Simulation summary

Task: estimate the RPBE//r2SCAN+rVV10 result for the reaction Hf(OCH3)3* + Cl* + CH3OH(g) → Hf(OCH3)4* + HCl(g) at a top Hf atom (originally bonded to 4 O and 3 Cl) on chlorinated monoclinic HfO2(-111) surface at a Cl coverage of 9.2 nm⁻² (surface area of 1.31 nm² per cell) (remark: not checked against measurements; a state may be metastable; includes the strain of a crowded layer; may include a rearrangement of the surface).
Answer: reaction energy for uptake of the ligand 0.10 eV

Q: What does r2SCAN+rVV10 give for the reaction Ga* + Hacnac(g) → Ga(acnac)* + H* (on O) (acnac = 4-iminopent-2-en-2-olate) at a top Ga atom (originally bonded to 3 O) on clean β-Ga2O3(010) surface (surface area of 1.37 nm² per cell) (remark: not checked against measurements; the surface is metastable, as it has a lower form)?
A: The reaction energy for uptake of the ligand is -3.33 eV.

Task: estimate the RPBE//r2SCAN+rVV10 result for the reaction Si* + F* + SiH4(g) → SiH* + SiH3F(g) at a top Si atom (originally bonded to 3 O and 1 F) on am-SiO2 with 4.1 F per nm² of surface (surface area of 1.45 nm² per cell) (remark: not checked against measurements; one patch of a glass that a learned potential made).
Answer: reaction energy for uptake of the ligand 0.20 eV

Q: What does rev-vdW-DF2//r2SCAN+rVV10 give for the reaction Hf(acac)3* + F* + Sn(acac)2(g) → Hf(acac)4* + SnF(acac)(g) at a top Hf atom (originally bonded to already come out onto the surface, 6.3 Å from its site, and has 6 F) on fluorinated m-HfO2(-111) with 18.3 F/nm² (with surface reconstruction, 1.31 nm² surface cell) (remark: not checked against measurements; a state may be metastable; crowded by its periodic images; the surface has many rebuilt forms, and lower ones may exist; the surface is metastable, as it has a lower form)?
A: The reaction energy for uptake of the ligand is 0.53 eV.

Task: estimate the RPBE//r2SCAN+rVV10 result for the reaction Ga(py)* + pyridine(g) → Ga(py)2* (py = pyridine) at a top Ga atom (originally bonded to 5 F) on GaF3(01-12) at its fivefold site (2.01 nm² cell) (remark: not checked against measurements; a state may be metastable).
Answer: reaction energy for uptake of the ligand 0.68 eV

Task: estimate the RPBE//r2SCAN+rVV10 result for the reaction AlCl2* + F* + HCl(g) → AlCl3* + HF(g) at a top Al atom (originally bonded to 5 F) on amorphous-state AlF3 (surface area of 1.39 nm² per cell) (remark: not checked against measurements; a state may be metastable; one site of one small amorphous model).
Answer: reaction energy for uptake of the ligand 0.98 eV

Task: estimate the RPBE//r2SCAN+rVV10 result for the reaction In(hfac)* + F* + Hhfac(g) → In(hfac)2* + HF(g) at a top In atom (originally bonded to 3 O and 3 F) on fluorinated (111) facet of bixbyite In2O3 carrying 3.4 F per square nanometre (surface area of 1.78 nm² per cell) (remark: not checked against measurements; a state may be metastable).
Answer: reaction energy for uptake of the ligand 1.99 eV

Q: What does ωB97M-V//r2SCAN+rVV10 give for the reaction La(hfac)2* + Cl* + Hhfac(g) → La(hfac)3* + HCl(g) at a top La atom (originally bonded to 8 Cl) on (10-10) LaCl3 (surface area of 1.96 nm² per cell) (remark: not checked against measurements; a state may be metastable)?
A: The reaction energy for uptake of the ligand is 0.18 eV.

Q: What does RPBE//r2SCAN+rVV10 give for the reaction AlI* + F* + HI(g) → AlI2* + HF(g) at a top Al atom (originally bonded to 2 O and 2 F) on amorphous Al2O3 with 7.2 F per nm² (1.11 nm² cell) (remark: not checked against measurements; a state may be metastable; one patch of a glass that a learned potential made; the surface is metastable, as it has a lower form)?
A: The reaction energy for uptake of the ligand is 0.47 eV.

Q: What does RPBE//r2SCAN+rVV10 give for the reaction Sc(CH3)* + F* + CH4(g) → Sc(CH3)2* + HF(g) at a top Sc atom (originally bonded to 6 F) on six-coordinated surface site of ScF3(100) (surface area of 1.62 nm² per cell) (remark: not checked against measurements)?
A: The reaction energy for uptake of the ligand is 3.35 eV.

Q: What does RPBE//r2SCAN+rVV10 give for the reaction Zr* + NH3(g) → Zr(NH3)* at a top Zr atom (originally bonded to 6 F) on β-ZrF4 (100) facet (surface area of 1.54 nm² per cell) (remark: not checked against measurements)?
A: The reaction energy for uptake of the ligand is -0.78 eV.

Q: What does r2SCAN+rVV10 give for the reaction Ni(hfac)* + Cl* + Hhfac(g) → Ni(hfac)2* + HCl(g) at a top Ni atom (originally bonded to 5 Cl) on (10-14) NiCl2 (surface area of 1.44 nm² per cell) (remark: not checked against measurements; crowded by its periodic images)?
A: The reaction energy for uptake of the ligand is 0.05 eV.

Q: What does HSE06-D3(BJ)//r2SCAN+rVV10 give for the reaction Zn(Me2amd)* + H(Me2amd)(g) → Zn(Me2amd)2* + H* (on O) (Me2amd = N,N'-dimethylacetamidinate) at a top Zn atom (originally bonded to 3 O) on bare (10-10) surface of wurtzite ZnO (surface area of 1.34 nm² per cell) (remark: not checked against measurements; a state may be metastable; crowded by its periodic images)?
A: The reaction energy for uptake of the ligand is -1.65 eV.

Task: estimate the ωB97M-V//r2SCAN+rVV10 result for the reaction Zr* + F* + HNMe2(g) → Zr(NMe2)* + HF(g) at a top Zr atom (originally bonded to already come out onto the surface, 6.4 Å from its site, and has 6 F) on fluorinated m-ZrO2(-111) with 18.0 F/nm² (with surface reconstruction, 1.33 nm² surface cell) (remark: not checked against measurements; includes a rearrangement of the surface; the surface has many rebuilt forms, and lower ones may exist; the surface is metastable, as it has a lower form).
Answer: reaction energy for uptake of the ligand 0.69 eV

Q: What does rev-vdW-DF2//r2SCAN+rVV10 give for the reaction RuCl2(CO)* + CO(g) → RuCl2(CO)2* at the added Ru atom (originally bonded to 3 Ru) on Ru(0001) with an adatom (surface area of 1.57 nm² per cell) (remark: not checked against measurements; a state may be metastable; its electronic state is in doubt)?
A: The reaction energy for uptake of the ligand is -2.22 eV.

Task: estimate the RPBE//r2SCAN+rVV10 result for the reaction Zn(C2H5)* + Cl* + C2H6(g) → Zn(C2H5)2* + HCl(g) at a top Zn atom (originally bonded to 4 Cl) on (100) crystal face of the δ form of ZnCl2 (surface area of 1.82 nm² per cell) (remark: not checked against measurements; a state may be metastable).
Answer: reaction energy for uptake of the ligand 2.19 eV

Task: estimate the RPBE//r2SCAN+rVV10 result for the reaction Cu* + pyridine(g) → Cu(py)* (py = pyridine) at a top Cu atom (originally bonded to 4 Cl) on (001) CuCl2 (surface area of 1.67 nm² per cell) (remark: not checked against measurements; a lower magnetic state may exist; a state may be metastable; its electronic state is in doubt).
Answer: reaction energy for uptake of the ligand 0.25 eV

Task: estimate the HSE06-D3(BJ)//r2SCAN+rVV10 result for the reaction Y(CH3)* + F* + CH4(g) → Y(CH3)2* + HF(g) at a top Y atom (originally bonded to 8 F) on (010) YF3 (surface area of 1.66 nm² per cell) (remark: not checked against measurements).
Answer: reaction energy for uptake of the ligand 2.86 eV

Task: estimate the r2SCAN+rVV10 result for the reaction Zr(NMe2)* + F* + Ga(NMe2)3(g) → Zr(NMe2)2* + GaF(NMe2)2(g) at a top Zr atom (originally bonded to 6 F) on β-ZrF4 (100) facet (surface area of 1.54 nm² per cell) (remark: not checked against measurements; a state may be metastable).
Answer: reaction energy for uptake of the ligand 0.35 eV

Task: estimate the ωB97M-V//r2SCAN+rVV10 result for the reaction Zn(OCH3)* + F* + CH3OH(g) → Zn(OCH3)2* + HF(g) at a top Zn atom (originally bonded to 5 F) on (110) ZnF2 (surface area of 1.65 nm² per cell) (remark: not checked against measurements).
Answer: reaction energy for uptake of the ligand 0.13 eV

Task: estimate the r2SCAN+rVV10 result for the reaction Al(acac)* + F* + Hacac(g) → Al(acac)2* + HF(g) at a top Al atom (originally bonded to 4 F and 2 O) on amorphous-state AlOF (with surface reconstruction, 1.39 nm² surface cell) (remark: not checked against measurements; a state may be metastable; one site of one small amorphous model).
Answer: reaction energy for uptake of the ligand 0.50 eV

Task: estimate the rev-vdW-DF2//r2SCAN+rVV10 result for the reaction Mg(CF3COO)* + Cl* + CF3COOH(g) → Mg(CF3COO)2* + HCl(g) at a top Mg atom (originally bonded to 5 Cl) on (10-14) MgCl2 (surface area of 1.56 nm² per cell) (remark: not checked against measurements).
Answer: reaction energy for uptake of the ligand -0.11 eV

Task: estimate the RPBE//r2SCAN+rVV10 result for the reaction Hf* + CO(g) → Hf(CO)* at a top Hf atom (originally bonded to 6 F) on HfF4(100) (1.52 nm² cell) (remark: not checked against measurements).
Answer: reaction energy for uptake of the ligand 0.09 eV

Task: estimate the rev-vdW-DF2//r2SCAN+rVV10 result for the reaction Y(acac)2* + F* + Hacac(g) → Y(acac)3* + HF(g) at a top Y atom (originally bonded to 3 O and 3 F) on fluorinated (111) facet of bixbyite Y2O3 carrying 3.1 F per square nanometre (surface area of 1.94 nm² per cell) (remark: not checked against measurements; a state may be metastable).
Answer: reaction energy for uptake of the ligand 0.70 eV